| formula | symmetry | theory | effective DOS N$_{v}$ (T = 300 K) [cm⁻³] | separation of the two highest valence bands in the VBM spin channel [eV] | energy separation between the spin-up and spin-down valence-band maxima [eV] |
|---|---|---|---|---|---|
| Ca2CrF8 | P-1 | r²SCAN+U | 1.6e+21 | 0.27 | 0.76 |